{"formula": "OH-terminated α-cristobalite SiO2(101) with 4.9 single Si-OH groups per nm²", "case": "band of the bend of OH bonded to Si (mixed with the Si-O stretch of OH bonded to Si; motion of the slab's own bonds; 5 modes per cell) at the reacting site after the step O-SiMe3* + Al2Me6 → O-Al2Me5* + SiMe4 (earlier: SiMe3(NMe2) binds at O-H and loses NMe2 as HNMe2), simulation cell of 1.6 nm²", "xc": "PBEsol", "remark": "not checked against measurements; the product may have lower forms; rough, from few k-points", "infrared intensity per cell, sum of the two in-plane polarizations [km/mol]": 820}